Computed values

## Zr2N in P42/mnm, #136, on the lattice of Ti2N
DFT (PBEsol) results
calculated band gap: 0.00 eV

## Hf3Se4Te2 in P-3m1, #164
BEEF-vdW results
volume: 29.1 Å³ per atom

## BTe in P-3m1
PBEsol+D3(BJ) results
lowest optical phonon at the zone centre (negative if imaginary): 92.14 cm⁻¹

## YHfSbO6 in P312, #149
DFT (PBEsol) results
energy of formation: -2.75 eV per atom

## manganese in R-3m, #166, +1% biaxial strain in the (0001) plane
DFT-LDA results
density of states within about 0.2 eV of the Fermi level: 1.401 states/eV per atom
mean Fermi velocity: 2.988 10⁵ m/s
energy relative to the unstrained cell: 3.935 meV/atom
mean in-plane stress, positive in tension: 6.178 GPa

## CaMgAg4Se8 in I-4, #82
DFT (PBEsol) results
shear modulus (Hill average): 11.08 GPa
Young's modulus (Hill average): 30.83 GPa
highest zone-centre vibration of the computed cell: 248.0 cm⁻¹
Poisson's ratio (Hill average): 0.391
longitudinal speed of sound in a polycrystal: 3.239 km/s
transverse speed of sound in a polycrystal: 1.369 km/s

## Ag5InGe in P4/mmm, #123
r2SCAN meta-GGA results
energy of formation: 0.08 eV per atom

## In5N4P in R3m, -2.25% uniaxial strain along [0001], other dimensions held
HSE06 hybrid DFT results
calculated band gap: 0.00 eV